First-principles data

* a shorted capacitor of polar (Pca21) Hf0.5Zr0.5O2 (001) between Ta-ended TaN(111) electrodes, 8 cation planes thick, ordered alloy, rock-salt TaN strained to fit the film, abrupt single-domain model, polarization counted from cubic fluorite, with 1/2 O added for each outermost cation at its top interface, at the top electrode: spin-polarized r2SCAN+rVV10 on geometries relaxed without spin (remark: the same calculation in r2SCAN+rVV10 missed its lab check; an electrode reconstructed; includes any change in the interface's bonding) n-type Schottky barrier for P away from the electrode relative to P toward it -0.39 eV